First-principles data

[r2SCAN] Mo impurity at the coincidence-matched Rh(111)/Ta(110) (bcc) heterointerface, most stable site, one solute atom per 0.75 nm², matched at 6:5 surface cells, rotated by 19.5°, Ta strained by -0.4% and -2.4% (remark: an idealized interface, with no sites tried inside the Ta): nearest Rh neighbor distance of the Mo solute = 2.61 Å, net atomic charge of the Mo solute (Bader) = 1.07 e, volume of the Voronoi polyhedron around the Mo solute = 13.6 Å³